First-principles data

- cubic boron nitride, Cr(B), charge -2, spin 5/2, about Td symmetry: DD-PBE0 on HSE06 geometries spin population summed over all B atoms 0.70 electrons, spin population summed over all Cr atoms 3.65 electrons, spin population summed over all N atoms 0.65 electrons
- reaction Ru(acac)2(CO)2* + O* → Ru(CH3C(O)CHC(CH2)O)(acac)(CO)2* + OH* on Ru(0001) precovered with 5.0 O per nm², 1.59 nm² cell, acac: acetylacetonate: harmonic transition-state theory on rev-vdW-DF2 (remark: this method missed its lab check on clean surfaces' barriers; may be too fast, as any rise to the separated fragments isn't counted) log10 of the forward rate constant in site⁻¹ s⁻¹ at 200 °C and unit coverages 3.5, log10 of the forward rate constant in site⁻¹ s⁻¹ at 300 °C and unit coverages 5.2, log10 of the forward rate constant in site⁻¹ s⁻¹ at 400 °C and unit coverages 6.4
- Pt2 cluster adsorbed on Si(111) with 1 ML H (H to top Si atom ratio of 1:1), lowest form found, including any reaction with the surface: HSE06+D3(BJ)//r2SCAN+rVV10 (remark: the same calculation in r2SCAN+rVV10 missed its lab check; it reacts with the surface, and a lower structure may well be missing) Eb/n relative to isolated adatoms (positive = attractive) 0.14 eV
- antiferrodistortive strontium titanium oxide, Ru(Ti), charge +2, spin 1, about C1 symmetry, nucleus: Ru with 6 O at 1.86 to 1.97 Å, part of the defect and with the most spin: HSE06 (remark: transition-metal guests' couplings missed their lab check; some of the distortion may be the host's own; the orbital term is left out, and may be large) isotropic hyperfine coupling constant a_iso for ruthenium-101 68.0 MHz, ¹⁰¹Ru anisotropic hyperfine constant b (A∥ = a + 2b) -15.4 MHz
- bare (110)-oriented Mo, band of the Mo-C stretch of CH3 bonded to Mo and Si (mixed with the skeletal bend at Si bonded to three C and three Mo; one mode per cell) at the reacting site before the step F* + SiMe3* → SiMe3F (earlier: SiMe3F dissociates at its bond to F), 1.1 nm² cell: PBEsol average bond length for the stretching mode 2.554 angstrom
- adsorbate-free Cu (111) facet, O atom (in C4CoO4; bonded to C; O-C 1.16 Å; one of 6 alike) of reacted Co2(CO)8 (split into 2 × C4CoO4 (on Cu)), coverage 1.14 per nm²: PBEsol ΔSCF on r2SCAN+rVV10 geometries (remark: its lab check passed, but had no case like this; other products may be lower) O 1s core-level binding energy (CLBE, Fermi-level reference, aligned to one measured peak) 531.90 eV
- a-In–Ga–Zn–O with cation ratio In:Ga:Zn = 1:3:2, O atom (bonded to 2 Ga and 1 Zn; 3.46 Å from the defect) at an O vacancy with one H 3.8 Å away (charge -1; as H on metal; the missing O was bonded to 3 Ga; the metals nearest to the vacant site are Ga at 1.4 Å, In at 2.1 Å, Zn at 2.4 Å, Ga at 3.3 Å and Ga at 3.4 Å): r2SCAN (remark: not checked against measurements; a learned potential made the glass; metals trap two of the electrons, and in HSE06 such forms are almost never as stable as charge +1; without the cell's charged background, about 0.2 eV higher per unit of positive charge; with the core hole its sign may differ) initial-state ΔBE(O 1s) vs. the O mean in the defect-free film -0.31 eV, initial-state ΔBE(O 1s) vs. the same atom without the defect -0.06 eV
- cubic diamond (carbon), Pd(C), net spin 1 μB at charge +1 and 2 μB at charge 0: r2SCAN (remark: the spin is unsure; such values missed their lab check) Franck–Condon shift dFC in charge state +1, from the geometry of charge state 0 0.21 eV, Huang–Rhys S of the final charge state +1 after a vertical transition at the geometry of charge state 0 6.4, effective vibrational energy ħΩ of the charge +1 state along the +1/0 configuration coordinate 33 meV, Franck–Condon shift dFC in charge state 0, from the geometry of charge state +1 0.20 eV, Huang–Rhys S of the final charge state 0 after a vertical transition at the geometry of charge state +1 6.0, effective vibrational energy ħΩ of the charge 0 state along the +1/0 configuration coordinate 33 meV